First-principles data

DFT (PBEsol) gives the (100) facet of Ag2AuVS4 (I-42m, #121) (13.8 Å thin film) a conduction band minimum below the vacuum level of 5.68 eV. DFT (r2SCAN) gives the (010) facet of MgHg2Te3 (Imm2, #44) (13.8 Å thin film) a conduction band minimum below the vacuum level of 4.36 eV. BEEF-vdW predicts that the (001) facet of CuZn2P2O8 (P-1, #2) (6.1 Å thin film) has a conduction band minimum below the vacuum level of 6.73 eV. DFT (r2SCAN) predicts that the (010) facet of Ba2ThCu2Se5 (C2/m, #12) (8.4 Å thin film) has a conduction band minimum below the vacuum level of 2.94 eV.